CuAl2-type Mo2B(312)
functional: r2SCAN
E_vac − EF: 4.35 eV

Sc5SbTe4 in R-3m, (01-12) surface, slab: large
functional: RPBE
Ead of H using RPBE: -0.72 eV
Ead of S using RPBE: -2.55 eV
ΔE_H* − ΔE_S* (RPBE): 1.83 eV

L21 ScPd2Al(110)
functional: r2SCAN
CH4 adsorption energy ΔE_ads in the molecular state from r2SCAN: -0.26 eV

orthorhombic KBePO4 in Pna21
functional: r2SCAN
magnetic moment per atom: 0.00 μ_B/atom

monoclinic KAuI4 in P21/c
functional: r²SCAN+rVV10
ρ: 5.34 g/cm^3
energy relative to the most stable decomposition products: -8 meV per atom
cohesive energy Ec: 2.37 eV per atom

rhombohedral PbSnTeSe in R3m
functional: r²SCAN+rVV10
atomic volume: 30.4 Å^3/atom

monoclinic Sc30NS42 in Pm, spin-unpolarized
functional: r2SCAN
calculated energy gap: 0.00 eV

orthorhombic MnGa2F6 in Imma
functional: r²SCAN+U
calculated energy gap: 2.75 eV

hexagonal GaSbO2 in P63/mmc
functional: r2SCAN
calculated energy gap: 0.00 eV

tetragonal Tc5Si3 in I4/mcm
functional: PBEsol
shear modulus μ: 107 GPa
Young modulus: 286 GPa

Y2CuGe3 in Fmmm
functional: PBEsol
shear modulus μ: 63 GPa
Young modulus: 154 GPa

monoclinic NiSbS3 in C2/m
functional: r²SCAN+rVV10
bulk modulus: 52 GPa

TbWO4Br in P-1
functional: r2SCAN
bulk modulus: 47 GPa

monoclinic Ca3V2O8 in C2/m
functional: r2SCAN
ρ: 3.46 g/cm^3
energy relative to the most stable decomposition products: 0 meV per atom
cohesive energy Ec: 6.02 eV per atom
lab value: Ca3V2O8 (II, trigonal, R3c): density 3.177 g/cm³ (X-ray)

orthorhombic LiSrBS3 in Pnma
functional: r2SCAN
ΔHf: -1.45 eV per atom

hexagonal BiInO2(10-10) in P63/mmc
functional: r2SCAN
H2 adsorption energy ΔE_ads in the molecular state from r2SCAN: -0.10 eV

orthorhombic LuIrCu in Imma
functional: r2SCAN
ρ: 14.60 g/cm^3
energy relative to the most stable decomposition products: 17 meV per atom
cohesive energy Ec: 5.77 eV per atom
total density of states (TDOS) at EF: 0.49 per eV per atom

cubic Sc3TlN(111) in Pm-3m
functional: r²SCAN+rVV10
E_vac − EF: 4.32 eV

Mg3MnNi2 in Fd-3m
functional: r2SCAN
formation energy E_f of the most favorable swap defect between two different elements: 0.47 eV

tetragonal RuIn2(211) in P4/mmm
functional: r2SCAN
E_vac − EF: 4.37 eV

tetragonal Fe5AlSi4 in P4/mmm
functional: r2SCAN
bulk modulus: 258 GPa

Y3PdSi3 in C2/m
functional: r2SCAN
magnetic moment per atom: 0.00 μ_B/atom

chalcopyrite CuAlS2 in I-42d
functional: derived from HSE06, and from the study of doping limits (r²SCAN+rVV10, against HSE06's band edges)
doping-limit window width: 1.96 eV

rhombohedral Bi2GeS4 in R-3m, Fe interstitial defect
functional: the study of a defect (r²SCAN+rVV10, against HSE06's band edges)
defect formation energy (DFE) with EF at the center of the band gap, under defect-favoring growth conditions: 0.48 eV
interstitial formation energy at mid-gap (elemental reference): -0.04 eV

D023 TiAl3
functional: r2SCAN
shear modulus μ: 94 GPa
Young modulus: 223 GPa
lab value: TiAl3 (DO_22, I4/mmm): Young's modulus 216 GPa (298 K); TiAl3 (tI8, I4/mmm): shear modulus 93 GPa (polycrystal, average of single-crystal constants)

monoclinic PbGa4O7 in C2/c
functional: r2SCAN
atomic volume: 14.4 Å^3/atom

LaCuOTe in P4/nmm
functional: r2SCAN
ρ: 7.03 g/cm^3
energy relative to the most stable decomposition products: 9 meV per atom
cohesive energy Ec: 5.32 eV per atom

MgZnSnO4 in P4122, neutral Zn vacancy
functional: r2SCAN
total magnetic moment change ΔM upon vacancy formation: 2 Bohr magnetons

SrGa2O4 in Pnma
functional: r2SCAN
magnetic moment per atom: 0.00 μ_B/atom

orthorhombic SiAsS(001) in Pnna
functional: r²SCAN+rVV10
ionization potential: 6.17 eV

CaZr4(PO4)6 in R-3, (11-20) surface
functional: HSE06, as a correction to r²SCAN+rVV10
ionization energy (HSE06): 10.90 eV
EA (HSE06): 4.55 eV

Ti5Sn2C3 in R-3m
functional: r²SCAN+rVV10
magnetic moment per atom: 0.00 μ_B/atom